DFT results

According to r2SCAN, HfZrSbP (space group P-6m2, No. 187) has a density of states N(E) averaged over approximately EF ± 0.2 eV of 0.229 states/eV per atom, a polycrystalline shear modulus in the Voigt-Reuss-Hill approximation of 74.40 GPa, a polycrystalline Young's modulus (Hill) of 186.1 GPa, an elastic constant C11 of 189.8 GPa, an elastic constant C12 of 77.74 GPa and an elastic constant C13 of 93.70 GPa.
At the vdW-DF-C09 level, Pd7In (space group I4/mmm, No. 139) shows a density of states N(E) averaged over approximately EF ± 0.2 eV of 1.275 states/eV per atom.